DFT results

[transition-state theory on r2SCAN+rVV10 with RPBE's prefactor] single Pd adatom at a densely packed step edge of Ni(100) (remark: this method missed its lab check on barriers): hop frequency per pathway for crossing the descending step at 25 °C = 1.3e-10 s⁻¹, hop frequency per pathway for crossing the descending step at 100 °C = 4.1e-06 s⁻¹, hop frequency per pathway for crossing the descending step at 250 °C = 0.54 s⁻¹, hop frequency per pathway for crossing the descending step at 400 °C = 370 s⁻¹
[DFT (r2SCAN)] β-Si3N4 (P63/m), vacancy of Si next to interstitial H, net spin 0 μB at charge -1 and 1 μB at charge -2, in a metastable form at charge -1 (remark: a lower electronic state was found; one charge is never the lowest (negative U); this method missed its lab check): (-/2-) level relative to the valence band maximum = 0.63 eV, (-/2-) level's depth below the conduction band minimum = 4.36 eV